At the r²SCAN level, Sr2Zn2In2CdGa3 (C2, No. 5) shows a density of 6.150 g/cm³, a mean distance to the nearest neighbour of 2.784 Å, a lattice constant a of 6.354 Å, a lattice constant b of 11.38 Å, a lattice constant c of 6.398 Å and a β of the conventional cell of 90.01 °.
At the PBEsol level, Be2Pb5S4Se3 (R3m) shows a density of 7.210 g/cm³, a mean distance to the nearest neighbour of 2.664 Å, a lattice constant a of 3.903 Å, a lattice constant c of 74.34 Å and a mean distance from the Be site to its 6 nearest neighbours of 2.630 Å.
At the r²SCAN level, SrGeSO6 (P312, No. 149) shows a density of 4.529 g/cm³, a mean distance to the nearest neighbour of 1.795 Å, a lattice constant a of 4.753 Å, a lattice constant c of 5.402 Å and a mean distance from the S site to its 6 nearest neighbours of 1.682 Å.
According to r²SCAN, ordered AlAs0.6Sb0.4 (I-4m2, No. 119) has a density of 3.947 g/cm³, a mean distance to the nearest neighbour of 2.533 Å, a lattice constant a of 4.161 Å, a lattice constant c of 29.31 Å and a mean distance from the Al site to its 4 nearest neighbours of 2.547 Å.
At the r²SCAN level, Cr4AlInB4 (C2/m, No. 12) shows a density of 6.543 g/cm³, a mean distance to the nearest neighbour of 2.032 Å, a lattice constant a of 5.867 Å, a lattice constant b of 5.903 Å, a lattice constant c of 5.943 Å and a β of the conventional cell of 104.2 °.
At the r²SCAN level, Zr2WTa3 (R-3m, No. 166) shows a density of 12.72 g/cm³, a mean distance to the nearest neighbour of 2.847 Å, a lattice constant a of 5.638 Å, a lattice constant c of 12.93 Å and a mean distance from the Ta site to its 6 nearest neighbours of 2.779 Å.
At the r²SCAN level, NbRh4Al5 (P4/mmm) shows a density of 7.645 g/cm³, a mean distance to the nearest neighbour of 2.599 Å, a lattice constant a of 2.959 Å, a lattice constant c of 15.87 Å and a mean distance from the Rh site to its 8 nearest neighbours of 2.573 Å.
At the r²SCAN level, CsNaCdO2 (C2/m, No. 12) shows a density of 5.120 g/cm³, a mean distance to the nearest neighbour of 2.334 Å, a lattice constant a of 12.20 Å, a lattice constant b of 3.909 Å, a lattice constant c of 8.316 Å and a β of the conventional cell of 100.9 °.
At the HSE06 level, Ba2CaB2Se4S2 (P-1, No. 2) shows a density of 4.072 g/cm³, a mean distance to the nearest neighbour of 2.224 Å, a lattice constant a of 6.740 Å, a lattice constant b of 6.812 Å, a lattice constant c of 8.208 Å and a mean distance from S to its nearest neighbour of 1.801 Å.
At the r²SCAN level, CaMg2AsP (P-3m1, No. 164) (2:2 superlattice) shows a density of 2.886 g/cm³, a mean distance to the nearest neighbour of 2.690 Å, a lattice constant a of 4.287 Å, a lattice constant c of 14.07 Å, a mean distance from As to its 7 nearest neighbours of 2.821 Å and a mean distance from P to its 7 nearest neighbours of 2.787 Å.
At the r2SCAN+D3(BJ) level, Ca2LaC2 (R-3m, No. 166) shows a density of 3.365 g/cm³, a mean distance to the nearest neighbour of 2.575 Å, a lattice constant a of 3.875 Å, a lattice constant c of 27.67 Å and a mean distance from the C site to its 6 nearest neighbours of 2.640 Å.
At the r²SCAN level, TiMoCN (P31m, No. 157) shows a density of 6.513 g/cm³, a mean distance to the nearest neighbour of 2.045 Å, a lattice constant a of 5.142 Å, a lattice constant c of 5.672 Å and a mean distance from the Ti site to its first shell of neighbours of 2.126 Å.